According to optB88-vdW, YGe (P63/mmc, No. 194) (initially NiAs-type) has an enthalpy of formation of -0.66 eV atom⁻¹.
According to CAM-B3LYP, C3H12BN (R3m, No. 160) has a calculated E_gap of 11.20 eV.
At the HSE06 level, RuPt2Ni2Ga5 (P4mm, No. 99) (at 4 GPa) shows a DOS within ~0.2 eV of EF of 0.244 states/eV per atom.
According to HSE06, CsK2AsO4 (I-42m) (-1% uniaxial strain along [110]) has an a of 6.394 angstrom, a lattice parameter c of 8.068 angstrom, a density of 3.524 g/cm3, a mean nearest-neighbour distance of 2.128 angstrom, a shortest bond length from Cs to its first coordination sphere of 3.234 angstrom and a longest Cs–neighbour distance in the first coordination sphere of 3.390 angstrom.
At the HSE06 level, Fe2P2O7 (C2/m, No. 12) (uniaxial strain ε = -0.5% along [010]) (remark: doubtful: this method may have relaxed the cell to another structure than the given one) shows a calculated E_gap of 1.35 eV.
According to MACE-MPA-0 (machine-learned potential), LiPbCoH6 (P3m1, No. 156) (remark: without LO-TO splitting) has a highest phonon wavenumber at q = 0 (without LO–TO splitting) of 1875 cm⁻¹.
At the MACE-MPA-0 (machine-learned potential) level, Ta4VMo (Amm2, No. 38) shows a V/N of 17.0 Å³ per atom.
At the PBEsol level, CrAu3 (Pm-3m, No. 221) (under biaxial strain of +2% in the (001) plane) (remark: doubtful) shows a strain energy Es of 3.924 meV atom⁻¹.
According to LDA, Hf3AlAs (Cmcm) (remark: doubtful: it includes the strain energy of another functional's geometry) has an enthalpy of formation of -0.43 eV atom⁻¹.
According to PBEsol, RbAuC2 (P4/mmm, No. 123) has a V/N of 25.7 Å³ per atom.
According to ADP (force field), Ta7Cu6 (R-3m, No. 166) (+1.5% equibiaxial strain in (0001), other strain components zero) has a strain energy Es of 7.821 meV atom⁻¹ and a mean in-plane stress σ∥ (positive = tensile) of 5.242 GPa.
According to HSE06, KHBr2 (I4/mcm, No. 140) (shear strain of +1.5% between the [001] and [100] directions) has a calculated minimum direct band gap of 5.563 eV, a directionally averaged hole effective mass (harmonic mean) of 1.093 m_e, a strain energy Es of 0.089 meV atom⁻¹ and a shear stress component of 0.065 GPa.
According to LDA, C5H5ClIN (P21/m, No. 11) (remark: doubtful: it includes the strain energy of another functional's geometry) has an enthalpy of formation of -0.18 eV atom⁻¹.
At the r2SCAN+rVV10 level, AgCuSe6 (C2/m) shows a shortest bond length from Ag to its first coordination sphere of 2.631 angstrom and a longest Ag–neighbour distance in the first coordination sphere of 2.631 angstrom.
According to LDA, U2N2Te (I4/mmm, No. 139) has a DOS within ~0.2 eV of EF of 1.700 states/eV per atom, a degree of spin polarisation around EF of 94.26 % and a maximum local spin moment of 1.455 μ_B.
According to PBEsol+DMFT, Fe4CoNi3 (P4/mmm) has a largest screened d-shell local moment in the paramagnetic phase of 2.068 μ_B and a largest instantaneous d-shell moment m_inst of 2.494 μ_B.